First-principles data

| Compound | Case | Method | Remark | FS segregation energy with the solute staying at the site exposed by cleavage, substitutional site in bulk Rh as zero (negative = bound) [eV] |
|---|---|---|---|---|
| Mo at the Σ11 (113)[11̄0] symmetric tilt grain boundary of fcc Rh | one solute per 0.84 nm² of boundary area | r²SCAN | not checked against measurements | 0.11 |